r²SCAN run on Nb6V4CrFe in C2/m finished: electronic density of states near the Fermi level (within about 0.4 eV) = 1.180 states/eV per atom, modulus of rigidity (Hill average) = 30.60 GPa, VRH-averaged elastic modulus E = 87.15 GPa, highest phonon frequency at q = 0 for the cell used in the calculation = 270.3 cm⁻¹, alloy formation enthalpy from the Cmmm parent compounds Nb3V2Cr and Nb3V2Fe = -3.437 meV atom⁻¹, ν_VRH = 0.424
WC run on trigonal Ga5Sb3N6As2 in P3m1, #156 finished: electronic density of states near the Fermi level (within about 0.4 eV) = 0.264 states/eV per atom
GGA-PBEsol run on L10 MnPd in P4/mmm, #123, +1% (001) biaxial strain finished: electronic density of states near the Fermi level (within about 0.4 eV) = 0.509 states/eV per atom, highest phonon frequency at q = 0 for the cell used in the calculation = 222.7 cm⁻¹, largest atomic spin magnetic moment = 3.745 Bohr magnetons, E_strained − E_unstrained = 1.320 meV atom⁻¹, average in-plane stress (σxx + σyy)/2 (tensile > 0) = 1.520 GPa; vs measured: unstrained MnPd (CuAuI type, P4/mmm): ordered moment = 4.4 μB (for Mn, 298 K, neutron diffraction)
LDA run on monoclinic Ta6C5 in C2/m, #12 finished: electronic density of states near the Fermi level (within about 0.4 eV) = 0.312 states/eV per atom
AM05 run on monoclinic Nb4VCrC2N4 in Cm, #8, +3% (100) biaxial strain finished: electronic density of states near the Fermi level (within about 0.4 eV) = 0.429 states/eV per atom
WC run on Lu3Bi2SbO6 in C2/m (remark: doubtful) finished: electronic density of states near the Fermi level (within about 0.4 eV) = 0.186 states/eV per atom
r²SCAN run on triclinic Mg2ScWS3O3 in P1, #1 finished: electronic density of states near the Fermi level (within about 0.4 eV) = 0.240 states/eV per atom, highest phonon frequency at q = 0 for the cell used in the calculation = 906.6 cm⁻¹, alloy formation enthalpy from the R3 parent compounds Mg2ScWO6 and Mg2ScWS6 = 82.92 meV atom⁻¹
GGA-PBEsol run on monoclinic Si4GeC3 in Cm, #8 finished: electronic density of states near the Fermi level (within about 0.4 eV) = 0.180 states/eV per atom, highest phonon frequency at q = 0 for the cell used in the calculation = 882.6 cm⁻¹, alloy formation enthalpy from the C2/m parent compounds SiGe and SiC = 99.86 meV atom⁻¹